| compound | symmetry | system | theory | result |
|---|---|---|---|---|
| Ba3Se2S | Immm | at 600 K | r2SCAN+rVV10 | phonon thermal conductivity (κph) 2.5 W/(m K); isotopically pure lattice thermal conductivity 2.5 W/(m K); lattice thermal conductivity including grain-boundary scattering (100 nm grains) 1.9 W/(m K); thermal diffusivity of the lattice 2.1 mm²/s; constant-volume heat capacity 1.18 MJ/(m³ K); heat-capacity-weighted anharmonic linewidth-to-frequency ratio in percent 4.0 |
| In2O(AsO4) | P-1 | holes | HSE06 with spin–orbit coupling | Seebeck coefficient (1e+18 cm⁻³ doping, 600 K) 756 uV/K; Seebeck coefficient (1e+19 cm⁻³ doping, 600 K) 558 uV/K; Seebeck coefficient (1e+20 cm⁻³ doping, 600 K) 360 uV/K; Seebeck coefficient (1e+21 cm⁻³ doping, 600 K) 168 uV/K |
| Ba2Sb | I4/mmm | - | r2SCAN+rVV10 | percent change in lattice parameter a per 1% change in volume 0.41; linear strain along c (%) per 1% increase in volume 0.18 |
| rhombohedral LaAlO3 | R-3c | - | r²SCAN | mean on-site interatomic force constant (IFC) for La 196 N/m; mean on-site interatomic force constant (IFC) for Al 318 N/m; mean on-site interatomic force constant (IFC) for O 206 N/m |